formula & system & method & remark & result \\
\hline
the reaction Ir(cod)(Cp)* + O* → Ir(cyclo[CH2CH2CHCHCH2CHCHCH])(Cp)* + OH* on Ir(100) & cod: 1,5-cyclooctadiene & harmonic transition-state theory on RPBE//rev-vdW-DF2 & an adsorbate's ring lies on the surface, and has nearly left its metal & log10 of the backward rate constant in s⁻¹ (300 °C, per site at unit coverages) -12.0 \\
Ge-doped AlSb (F-43m, 5.4×10²⁰ cm⁻³, 3.12% of Sb sites substituted) & periodic array of neutral dopants, at the undoped r2SCAN+rVV10 lattice, site symmetry -43m & r2SCAN & not checked against measurements & mean nearest-neighbor distance of Ge 2.475 Å; displacement of Ge from the lattice site 0.00 Å; mean nearest-neighbor distance of the replaced atom in the undoped host 2.667 Å \\
gallium zinc oxide (amorphous, 2 Ga per 1 Zn) & O atom (bonded to 2 Ga and 1 Zn; to 2 Ga without the defect; 3.13 Å from the defect) at interstitial H (charge -1; as H on metal; nearest metals Zn at 1.7 Å, Ga at 1.7 Å, Ga at 3.2 Å, Ga at 3.3 Å and Ga at 3.4 Å) & r2SCAN & not checked against measurements; a learned potential made the glass; usually not the lowest form at this charge; includes a lasting rearrangement of the glass; without the cell's charged background, about 0.2 eV higher per unit of positive charge; with the core hole its sign may differ & initial-state O 1s binding-energy shift (relative to its element's mean in the defect-free film) 0.04 eV; initial-state O 1s binding-energy shift (relative to the same atom without the defect) 0.70 eV \\
Si–O bond-breaking reaction in the etching of SiO2 by aqueous HF2⁻ with NH4⁺, modeled by the Si(OSiH3)(OH)2-OH cluster & 3 further explicit waters, etchant at 1 mol/L, its parts already together, associative path & ωB97M-V/SMD//B3LYP-D4 & this method missed its lab check & electronic energy of the reactant complex relative to the separated reactants -56.1 kJ/mol; electronic energy of the first transition state relative to the separated reactants (Si-F forms and H transfer) -20.9 kJ/mol; electronic energy of the first intermediate relative to the separated reactants (adduct) -45.8 kJ/mol; electronic energy of the second intermediate relative to the separated reactants (adduct) -51.4 kJ/mol; electronic energy of the third intermediate relative to the separated reactants (adduct) -52.4 kJ/mol; electronic energy of the third transition state relative to the separated reactants (Si-O breaks) -47.1 kJ/mol \\
amorphous In-Ga-Zn-O (In:Ga:Zn = 3:2:1) & Zn atom (bonded to 4 O; 2.29 Å from the defect) at interstitial H (charge -1; as H on metal; nearest metals In at 1.9 Å, In at 1.9 Å, Zn at 2.3 Å, In at 2.7 Å and Ga at 3.3 Å) & LAK on r²SCAN geometries & such values missed their lab check; a learned potential made the glass; usually not the lowest form at this charge; the sign means little, as η is near 1 & quadrupole coupling C_Q of ⁶⁷Zn -25.3 MHz \\
Al2O3 on Ga-terminated GaSb(001) & Ga atom (bonded to 2 O at 1.91 to 1.95 Å and 2 Sb at 2.67 to 2.73 Å; 0.8 Å into the GaSb from the interface) in a stack & HSE06 ΔSCF & atoms' shifts narrowly missed their lab check; one small model of the interface & core-level Ga 2p binding-energy shift (relative to the mean line inside the GaSb) 0.60 eV \\
B-tantala & Sn(Ta) center, with the pure elements as reservoirs & HSE06 & a hybrid suits this metal reservoir poorly; not checked against measurements & formation energy with Fermi level at valence band top (charge +1) 6.38 eV \\
C diffusion along the Σ3 (110) twist grain boundary in bcc Mo & - & RPBE & the same calculation in r2SCAN missed its lab check & energy of the substitutional C above the most stable state of C there 1.79 eV; energy of the interstitial C above the most stable state of C there 0.00 eV \\